- LaF₃(0001), reaction La(DME)* + 3 F* → La vacancy + LaF3(DME)(g) (DME = 1,2-dimethoxyethane) at a top La atom (originally bonded to 9 F), 1.33 nm² cell: HSE06-D3(BJ)//r2SCAN+rVV10 (remark: not checked against measurements) E_des of the etch product 5.61 eV
- chlorinated monoclinic HfO₂(-111) surface at a Cl coverage of 9.2 nm⁻², reaction Hf(dmae)* + 3 Cl* → Hf vacancy + HfCl3(dmae)(g) (dmae = 2-dimethylaminoethoxide) at a top Hf atom (originally bonded to 4 O and 3 Cl), 1.31 nm² cell: HSE06-D3(BJ)//r2SCAN+rVV10 (remark: not checked against measurements; includes the strain of a crowded layer; may include a rearrangement of the surface) E_des of the etch product 2.28 eV